We ran optB88-vdW//rev-vdW-DF2 on the reaction Ru(PhEt)(chd)* → Ru(cyclo[CH2CHCHCHCHCH])(PhEt)* + H* on Ru(10-15) (PhEt: ethylbenzene, chd: 1,3-cyclohexadiene) (remark: the same calculation in rev-vdW-DF2 missed its lab check) and found that its energy of the transition state relative to the gas-phase reactant is -5.06 eV.
We ran rev-vdW-DF2 on SiH$_{4}$* → SiH$_{3}$* + H* on Mo(110) precovered with 7.1 F/nm² (lateral cell area: 1.12 nm²) (remark: this method missed its lab check on clean surfaces' barriers; the layer rearranges into a higher form than its reference, and a lower one may exist) and found that its energy of the transition state relative to the gas-phase reactant is -1.78 eV.